Simulation summary

transition-state theory on HSE06-D3(BJ)//r2SCAN+rVV10 gives dichlorobis(cyclopentadienyl)hafnium adsorbed on a full inhibitor layer of acetylacetone (enol) (bound by Hacac + NH2* → C5H7O2* + NH3; 3.4 per nm²), less one molecule per cell, on amorphous Si3N4 with 4.3 NH2 and 4.3 NH per nm² (1.16 nm² cell, gas at 10 Pa) (remark: not checked against measurements; one patch of a glass that a learned potential made; the slab has a lower form; with estimated vibrations) a log10 of the fractional coverage of physisorbed or chemisorbed intact molecules in equilibrium with the gas at 250 °C, not counting reactions of -5.0.
r²SCAN predicts that Ti substituting for Al at the Σ3 (112)[1-10] symmetric tilt grain boundary in CsCl-type NiAl (4.98 solute atoms per nm²) has a shortest Ti–Ni interatomic distance of 2.44 Å, a shortest Ti–Al interatomic distance of 2.85 Å and an expansion normal to the boundary relative to the clean boundary of 0.04 Å.
RPBE//rev-vdW-DF2 gives the reaction Mo((CH3)3CN)2(N(CH3)2)2(NH3)* → Mo((CH3)3CN)2(N(CH3)2)2* + NH3* on Mo/N-terminated β-Mo2N(001) (remark: the program warned about an electronic state) an intrinsic activation energy of the surface step, from the adsorbed reactant of 0.13 eV.
ωB97M-V/SMD//B3LYP-D4 gives the third transition state in the aqueous cleavage of the Al-O bond of Al(OH)F(H2O)-OAl(OH)2(H2O) (a cluster model of Al2O3) by H2O2 (keeping its O-O bond) (3 further explicit waters, etchant at 1 mol/L, a path on which the metal first binds the new group; at this point: Al-O breaks) a Wiberg bond order between the central Al and the leaving O of 0.08, an intrinsic atomic orbital (IAO) charge on the Al center of 1.52 e and a leaving O atom charge (IAO) of -0.91 e.
LDA gives rock-salt BaO in Fm-3m (remark: this method missed its lab check; the soft mode is very sensitive to the pseudopotentials) a static k value (at 0 K) of 95.3.
PBEsol on r2SCAN geometries predicts that the antiphase boundary on (110) in CoAl in Pm-3m (with a shift of 1/2[1-11], after sliding sideways from the ideal structure, under 2% tensile biaxial strain in the plane) (remark: the same calculation in r2SCAN missed its lab check) has a planar fault energy of 1074 mJ/m².
HISS predicts that Cl_O in a-In2O3 (at an O site originally bonded to In at 2.09 Å, In at 2.14 Å, In at 2.21 Å, In at 2.27 Å) (remark: a learned potential made the glass; not checked against measurements; one site in one model; includes a lasting rearrangement of the glass; a lower form of another sort isn't counted) has a (+1/-1) level's depth below the conduction band minimum of -0.87 eV.
HSE06-D3(BJ)//r2SCAN+rVV10 gives the reaction Zr(py)2* + 4 F* → Zr vacancy + ZrF4(py)2(g) (py = pyridine) at a top Zr atom (originally bonded to 6 F) on (100)-oriented β-ZrF4 surface (1.54 nm² cell) (remark: not checked against measurements; a state may be metastable) a desorption energy of the etching product of 3.72 eV.
LAK ΔSCF on r2SCAN geometries gives an O atom (neighbours Ga at 1.83 Å (which has 3 O), Zn at 1.99 Å (3 O), In at 2.13 Å (5 O); 2.75 Å from the defect) at an O vacancy holding one H (charge -1; as H on metal; the missing O was bonded to 1 In, 2 Ga and 1 Zn; nearest metals Ga at 1.9 Å, Ga at 2.2 Å, In at 2.3 Å, Ga at 2.9 Å and Zn at 3.0 Å) in amorphous InGaZnO4 of low density (4.75 g/cm³) (remark: not checked against measurements; a learned potential made the glass; metals trap two of the electrons, and in HSE06 such forms are almost never as stable as charge +1; without the cell's charged background, about 0.2 eV higher per unit of positive charge) an O 1s BE shift vs. mean O BE of the defect-free film of -0.61 eV.
r2SCAN+rVV10 gives a surface Zn atom (bonded to 3 O; 1.0 Å below the adsorbate-free surface's top heavy atom) beside the adsorbed product of the step Hf(NEtMe)4 → Hf(NEtMe)3* + NEtMe* on clean (10-10) surface of wurtzite ZnO (coverage 0.75 per nm²) (remark: the product may have lower forms) a shortest Zn–O bond of 1.84 Å and a maximum bond distance r_max(Zn–O) of 1.93 Å.
r²SCAN predicts that O in an interstitial position in Al1 Mo3 in Pm-3n, #223 (most stable site, O next to 1 Al and 3 Mo, O taken from H2O with release of H2) (remark: not checked against measurements) has a dissolution energy neglecting zero-point vibrations of 2.42 eV and an E_sol (with ZPE) of 2.23 eV.
HSE06 predicts that O vacancy close to the Al0.25Ga0.75N(0001)/Al2O3 interface (3.9 Å into the amorphous Al2O3 from interface 2, the N face, (000-1), of Al0.25Ga0.75N against Al2O3, at a site bonded to 4 Al) (remark: one site in one model; shallow levels aren't counted; a lower structure may be missing) has a stable charge state across the Al0.25Ga0.75N band gap of 2 e.
HSE06 gives interstitial Cr inside the layer in free-standing monolayer 2H-MoTe2 a most stable charge state for E_F at midgap of 0.00 e, a most positive thermodynamically stable charge of 1 e and a most negative stable charge state of -1 e.
transition-state theory on r2SCAN+rVV10 predicts that the reaction Mo(C6H6)2 → C12H11Mo* + H* (by C-H scission) on clean (0001) surface of ruthenium (1.01 nm² cell, gas at 10 Pa) (remark: this method missed its lab check on sticking probabilities; crowded by its periodic images) has a lg(k_rev/s⁻¹), T = 250 °C of 6.5.
r2SCAN+rVV10 gives the etch step (*Si)2(*SiCl)Si• + ClF3(g) → (*Si)2(*SiCl)SiF + ClF2(g) (the dangling bond taking F from ClF3) on (2×1) Si(100) with one chlorine atom chemisorbed on each atom of the surface dimers (1.18 nm² cell) (remark: a structure isn't fully relaxed; other bonds change too) a change in zero-point energy from isolated reactants to isolated products of -0.02 eV.
B3LYP-D4/C-PCM gives the first transition state in the aqueous cleavage of the Si-Si bond of Si(SiH3)F2-SiH3 (a cluster model of silicon) by water (helped by ethylenediamine) (3 further explicit waters, etchant at 1 mol/L, associative path; at this point: Si-O forms and H transfer) an interatomic distance r(Si-Si) for the bond to the departing group of 2.355 Å, an absolute value of the imaginary frequency of 603 cm-1, a bond-forming Si–O distance of 1.895 Å and a forming bond–leaving group bond angle of 94 deg.
scalar-relativistic MP2 predicts that a single gas-phase pair of neutral N and Kr atoms (lowest electronic state found, relative to the separate atoms) (remark: not checked against measurements) has an interatomic potential at 0.4 Å of 1028.0 eV, an interatomic potential at 0.45 Å of 743.2 eV, an interatomic potential at 0.6 Å of 324.6 eV, an interatomic potential at 0.7 Å of 200.2 eV, an interatomic potential at 0.8 Å of 123.0 eV and an interatomic potential at 0.9 Å of 74.73 eV.
LAK + defect scattering theory gives vanadium-site Cu in Si2 V1 in P6222, #180 (remark: not checked against measurements; only the initial slope, as a whole at.% may add far less) a Δρ_0,avg/c in the dilute limit of 78.9 μΩ cm per at.%.
r²SCAN predicts that an O atom (bonded to 3 In and 1 Ga; 3.52 Å from the defect) at interstitial H (charge -1; as a hydroxyl; nearest metals Zn at 2.3 Å, Ga at 2.4 Å, In at 2.6 Å, In at 2.6 Å and In at 2.9 Å) in amorphous phase of In-Ga-Zn-O with 10:1:1 cation stoichiometry (remark: not checked against measurements; a learned potential made the glass; it may ionize in a larger cell; metals trap two of the electrons, and in HSE06 such forms are almost never as stable as charge +1; includes a lasting rearrangement of the glass; without the cell's charged background, about 0.2 eV higher per unit of positive charge; with the core hole its sign may differ) has an initial-state oxygen 1s core-electron binding energy minus its mean value in the film without defects of 0.31 eV and an initial-state chemical shift of the O 1s XPS binding energy from the same atom's defect-free value of 0.59 eV.
rev-vdW-DF2//r2SCAN+rVV10 predicts that the removal of one surface atom as Cu(g) on bare Cu(110) following oxygen adsorption, 11.2 × 10¹⁴ cm⁻² O added (0.72 nm² cell) (remark: not checked against measurements; a rebuilt layer, which a real surface needn't reach; an upper bound; r2SCAN+rVV10's magnetism here may be an artefact) has a ΔE_removal at the most favorable site found, with any ligands drawn from the surface of 4.23 eV.
r²SCAN gives O2 Si1 in P3121, #152 (α-quartz structure, in biaxial tension in (0001), equal strains in the plane, free along its normal) an average in-plane true stress at 26% biaxial strain of 34.5 GPa, an average in-plane true stress at 28% biaxial strain of 38.6 GPa, an average in-plane true stress at 30% biaxial strain of 42.8 GPa and an average in-plane true stress at 32% biaxial strain of 46.8 GPa.
rev-vdW-DF2 predicts that HCOOH adsorbed on Rh(111) precovered with 3.0 CH2CHCH2 per nm² (1.01 nm² cell) has a shortest adsorbate-to-substrate O–Rh bond distance of 2.22 Å, a max. O-C bond length (adsorbate) of 1.31 Å, a d_C–H of the adsorbed species of 1.10 Å and a d_O–H of the adsorbed species of 1.04 Å.
transition-state theory on HSE06-D3(BJ)//r2SCAN+rVV10 predicts that the reaction O-H* + MoCl5 → O-MoCl4* + HCl at a full inhibitor layer of trimethoxy(propyl)silane (bound by Si(nPr)(OMe)3 + H* → SiC5H13O2* + CH4O; 2.0 per nm²) on a-TiO2 (4.1 OH/nm²) (1.46 nm² cell, gas at 10 Pa) (remark: not checked against measurements; from a constrained structure, not a true saddle; one patch of a glass that a learned potential made; the separated products may be too high; with estimated vibrations) has a log10 of the net turnover frequency in s⁻¹ at 250 °C, neglecting competing reactions of -2.0, a log10 of the net turnover frequency in s⁻¹ at 400 °C, neglecting competing reactions of -1.9 and a log10 of the net turnover frequency in s⁻¹ at 550 °C, neglecting competing reactions of -1.8.
PBEsol gives wurtzite Al0.83Sc0.17N containing 2.08 at.% indium relative to total cations (stress-free, one quasi-random Al39Sc8InN48 cell, single domain) (remark: not checked against measurements) a piezoelectric coefficient e33 of 1.97 C m⁻², a piezoelectric coefficient e31 of -0.70 C m⁻², a piezoelectric coefficient e15 of -0.32 C m⁻² and a thin-film piezoelectric stress constant e31,f (clamped) of -1.61 C m⁻².
B2GP-PLYP-D3(BJ)//ωB97X-D3(BJ) predicts that the gas-phase electron-impact dissociative ionization YH2(OH) + e⁻ → OH⁺ + YH2 + 2e⁻ (remark: not checked against measurements) has a thermodynamic energy threshold E_thr at 0 K of 18.56 eV.
r2SCAN+rVV10 predicts that Cd-doped monoclinic HfO2 (P21/c) with Cd on 6.25% of cation sites and charge-compensating vacancies on 3.12% of O sites (stress-free, one quasi-random Hf30Cd2O62 cell) has a mean Cd charge state from Bader partitioning, positive for electron loss of 1.32 e, a mean Hf charge state from Bader partitioning, positive for electron loss of 2.72 e and a mean O charge state from Bader partitioning, positive for electron loss of -1.36 e.
one-shot HSE06 on r2SCAN+rVV10 orbitals and geometries predicts that a nonpolar o-phase (Pbcn) Hf0.5Zr0.5O2 (001) film with 5 layers of metal ions and vacuum on both sides (indexed on a 5.0 × 5.7 × 5.2 Å cell, Hf and Zr in alternate planes, bare) (remark: this method missed its lab check; the k-mesh can miss a band edge) has an average bulk-referenced IP of the two surfaces of 8.23 eV.
CCSD(T)//ωB97X-D3(BJ) predicts that dissociative electron ionisation of an isolated NiFCl molecule giving neutral NiF, Cl⁺ and 2 outgoing electrons (remark: not checked against measurements) has a thermodynamic energy threshold E_thr at 0 K of 17.10 eV.
r2SCAN with semicore states gives a Ga atom (bonded to 4 O at 1.81 to 1.89 Å) (the 2nd highest in coupling of 3 such) in amorphous phase of In-Ga-Zn-O with 1:2:1 cation stoichiometry (defect-free, quenched sample 4) (remark: such values missed their lab check; a learned potential made the glass) a ⁷¹Ga quadrupolar coupling constant C_Q of -13.9 MHz.
rev-vdW-DF2//r2SCAN+rVV10 gives an inhibitor layer of aniline (bound by aniline → aniline*) on amorphous Al2O3 with 7.2 F per nm² (1.11 nm² cell) (remark: r2SCAN+rVV10 missed its lab check on layers' densities and losses; one more molecule would fit; one patch of a glass that a learned potential made; the slab has a lower form) a saturated surface coverage, with filling stopped when sites run out or the energy gain per further molecule is more than 0.5 eV below that of the first of 0.9 molecules per nm².
scalar-relativistic MP2 predicts that a single gas-phase pair of neutral S and Ir atoms (lowest electronic state found, relative to the separate atoms) (remark: not checked against measurements; lacks spin-orbit coupling, which matters here) has an interatomic potential at 1.6 Å of 0.342 eV, an interatomic potential at 1.8 Å of -3.409 eV and an interatomic potential at 2 Å of -4.517 eV.
a collision-limit estimate on PBE0-D3(BJ) gives the gas-phase reaction GeCp2 → GeCp + Cp (remark: not checked against measurements) an upper bound on log10(k∞/s⁻¹) at 200 °C of -10.3, an upper bound on log10(k∞/s⁻¹) at 300 °C of -5.1 and an upper bound on log10(k∞/s⁻¹) at 400 °C of -1.4.